First-principles data

The (11-20) facet of niobium tungsten molybdenum carbide (Nb₂WMoC₄) (P3m1) (t_film = 5.9 Å) was studied in DFT (PBEsol), where its work function equals 4.07 eV.

Within DFT (r2SCAN), the (10-10) facet of SrPdIn intermetallic (P-62m) (t_film = 13.0 Å) is found to have a work function of 2.54 eV.

The (001) facet of hafnium cobalt silicide (HfCoSi) (Pnma) (t_film = 7.0 Å) was studied in HISS, where its work function equals 3.75 eV.

Within WC, the (10-11) surface of Ca4Pd2Au (R-3m) (12.7 Å film) is found to have a work function of 2.70 eV.

Within DFT (r2SCAN), the (10-10) facet of SrIrZn₂ intermetallic (P6₃/mmc) (t_film = 7.4 Å) (remark: doubtful) is found to have a work function of 3.44 eV.

The (100) facet of MgIrZn₂ intermetallic (I4/mmm) (t_film = 3.8 Å) was studied in DFT-LDA, where its work function equals 2.86 eV.

The (001) surface of Ta2V2C3 (C2/m) (5.0 Å film) was studied in hybrid DFT (HSE06), where its work function equals 3.98 eV.

The (100) facet of MnNiCu₂ intermetallic (I4/mmm) (t_film = 7.0 Å) was studied in DFT (PBEsol), where its work function equals 4.51 eV.

The (110) surface of Pd7SnP2 (Fmmm) (4.0 Å film) was studied in AM05, where its work function equals 4.49 eV.

Within DFT (r2SCAN), the (110) facet of Ta₄W₃Mo₄ intermetallic (C2/m) (t_film = 8.9 Å) is found to have a work function of 4.51 eV.

a ZnCuOS(11-20) slab (P3m1) (t_film = 10.0 Å) was studied in vdW-DF2, where its work function equals 5.98 eV.

The (10-10) facet of calcium palladium gallium germanide (Ca₃PdGa₃Ge₂) (P-62m) (t_film = 6.0 Å) was studied in DFT (r2SCAN), where its work function equals 3.39 eV.

A thin film exposing the (11-20) face of platinum iron oxide (PtFeO₂) (thickness: approx. 8 Å, indexing: ordered cell, substitution: Co for outermost Fe) was studied in DFT (r2SCAN) (remark: doubtful: the cells may be in different spin or electronic states, so their differences needn't come from the stated change), where its work function equals 4.64 eV.

Within DFT-LDA, the (100) surface of V7Si (I4/mmm) (6.3 Å film) is found to have a work function of 5.04 eV.

The (10-10) facet of scandium palladium aluminum silicide (Sc₃Pd₂Al₃Si) (P-62m) (t_film = 12.2 Å) was studied in hybrid DFT (HSE06), where its work function equals 3.49 eV.

Within optB86b-vdW, a thin film exposing the (10-10) face of Mg₃Ir₂PdIn₃ intermetallic (thickness: approx. 13 Å, indexing: ordered cell, substitution: Hg for outermost In) is found to have a work function of 4.34 eV.